Calculated properties

## monoclinic HfO2 (P21/c), N on O's site next to interstitial H, charge 0, on the O site with 3 Hf at 2.04 to 2.14 Å, atom: N with 1 H at 1.03 Å, 3 Hf at 2.11 to 2.19 Å and 2 O at 2.58 to 2.63 Å, part of the defect
r²SCAN ΔSCF results
remark: such values missed their lab check
N 1s core-level shift with respect to N_O in the -1 charge state: 1.13 eV
N 1s BE shift due to initial-state effects, relative to the N-on-O defect at q = -1: 0.57 eV
final-state contribution to the N 1s core-level shift relative to N on the O site in charge state -1: 0.56 eV

## Ag at the Σ3(112)[1$\bar{1}$0] symmetric tilt GB in fcc Cu, substitutional solute on the Cu site, 3.19 atoms nm⁻²
r²SCAN + Landauer transport results
remark: this method missed its lab check on pure metals' clean boundaries; may not be converged
excess specific resistance relative to the clean boundary: 0.039 fΩ m²
resistance–area product (RA): 0.144 fΩ m²
mean electron reflectivity: 14.0 %
area-normalized Landauer conductance: 0.9695 ×10¹⁵ S/m²

## amorphous In-Ga-Zn oxide (In:Ga:Zn = 2:1:2), In atom (bonded to 6 O at 2.07 to 2.56 Å), defect-free, quenched sample 1
LAK on r²SCAN geometries results
remark: such values missed their lab check, which had only other elements; a learned potential made the glass
¹¹⁵In nuclear quadrupole coupling constant (C_Q): -224 MHz

## elementary step c-(CH$_2$CHCHCHCHCH)* → C$_6$H$_6$* + H* over Mo(110)
rev-vdW-DF2 results
transition-state C–H bond length for the bond being broken: 1.43 Å
ν$_{imag}$ of the transition state (magnitude, slab frozen): 859 cm^-1
net Bader charge of the adsorbate at the transition state: -1.09 e
zero-point vibrational energy correction to the forward reaction barrier: -0.10 eV